hybrid DFT (HSE06) gives the cobalt nickel aluminum silicide CoNiAlSi2 (P2/c, No. 13) a calculated energy gap of 0.00 eV.